DFT results

HSE06-D3(BJ)//r²SCAN+rVV10 gives the etch step (*Si)SiHCl2 + H2O(g) → *SiH + SiHCl2(OH)(g) (H2O breaking the last Si-Si back bond) on Si(111) surface with each topmost Si atom bonded to one H atom (in-plane cell area of 1.15 nm²) (remark: its k-points omit Γ, so the gap may be too wide) a computed gap of the thin slab with its surface states (before the step) of 1.85 eV, a highest occupied level of the slab (before the step, relative to vacuum) of -5.60 eV, a lowest unoccupied level of the slab (before the step, relative to vacuum) of -3.74 eV, a computed gap of the thin slab with its surface states (at the transition state) of 1.85 eV, a computed gap of the thin slab with its surface states (after the step, with any gaseous product gone) of 1.85 eV and a highest occupied level of the slab (after the step, with any gaseous product gone, relative to vacuum) of -5.27 eV.